Simulation summary

Task: estimate the HSE06 result for the nickel interstitial in zirconium(IV) silicate in I41/amd (remark: a lower state may be missing; this method missed its lab check on levels).
Answer: ZPL for capture of a valence-band hole (initial charge state +1) 3.42 eV, reorganization energy for hole capture by the q = +1 defect 1.42 eV, ⟨ħω⟩ (h⁺ capture, initial q = +1) 64 meV, Huang–Rhys factor S (lower bound, hole capture, q = +1) 22.3, classical hole capture barrier from the configuration coordinate diagram (initial charge +1) 0.70 eV and PL peak position for radiative hole capture by the +1 charge state 1.99 eV

Q: What does r²SCAN+rVV10 with HSE06 band edges give for the chromium interstitial in monoclinic diarsenic triselenide in P21/c (remark: a lower state may be missing)?
A: The ZPL for capture of a valence-band hole (initial charge state +1) is 1.12 eV, the reorganization energy for hole capture by the q = +1 defect is 0.17 eV, the ⟨ħω⟩ (h⁺ capture, initial q = +1) is 15 meV, the Huang–Rhys factor S (lower bound, hole capture, q = +1) is 11.4, the classical hole capture barrier from the configuration coordinate diagram (initial charge +1) is 1.29 eV and the emission bandwidth at 300 K for hole capture by a center of charge +1 is 0.23 eV.

Q: What does r²SCAN+rVV10 with HSE06 band edges + a polaron self-interaction correction give for hafnium substituting for aluminum in ordered AlSb0.5As0.5 in P-4m2 (an ordered alloy) (remark: this method missed its lab check on levels)?
A: The ZPL for capture of a valence-band hole (initial charge state 0) is 1.13 eV, the reorganization energy for hole capture by the q = 0 defect is 0.14 eV, the ⟨ħω⟩ (h⁺ capture, initial q = 0) is 27 meV, the Huang–Rhys factor S (lower bound, hole capture, q = 0) is 5.1, the classical hole capture barrier from the configuration coordinate diagram (initial charge 0) is 1.79 eV and the emission bandwidth at 300 K for hole capture by a center of charge 0 is 0.21 eV.

Q: What does r²SCAN with HSE06 band edges give for the platinum interstitial in gallium monophosphide (remark: a lower state may be missing)?
A: The ZPL position for electron capture by a center of charge +1 is 1.81 eV, the relaxation energy E_rel (electron capture, initial charge +1) is 0.22 eV, the mean phonon energy ħω for electron capture at q = +1 is 25 meV, the lower bound on the Huang–Rhys factor S for electron capture in charge state +1 is 9.0, the classical nonradiative multiphonon (NMP) barrier for electron capture in charge state +1 is 2.84 eV and the free-to-bound emission linewidth at 300 K (electron capture in charge state +1) is 0.26 eV.

Task: estimate the HSE06 result for rhodium substituting for indium in ordered In0.5Al0.5P in P-4m2.
Answer: ZPL for capture of a valence-band hole (initial charge state -1) 1.18 eV, reorganization energy for hole capture by the q = -1 defect 0.19 eV, ⟨ħω⟩ (h⁺ capture, initial q = -1) 35 meV, Huang–Rhys factor S (lower bound, hole capture, q = -1) 5.4, classical hole capture barrier from the configuration coordinate diagram (initial charge -1) 1.27 eV and PL peak position for radiative hole capture by the -1 charge state 0.99 eV

Task: estimate the HSE06 result for interstitial C in Zn4SeS3 in P-43m (an ordered alloy) (remark: a lower state may be missing; this method missed its lab check on levels).
Answer: ZPL position for electron capture by a center of charge +1 1.85 eV, relaxation energy E_rel (electron capture, initial charge +1) 0.55 eV, mean phonon energy ħω for electron capture at q = +1 55 meV, lower bound on the Huang–Rhys factor S for electron capture in charge state +1 9.9, classical nonradiative multiphonon (NMP) barrier for electron capture in charge state +1 0.78 eV and luminescence peak if a centre of charge +1 captures an electron radiatively 1.31 eV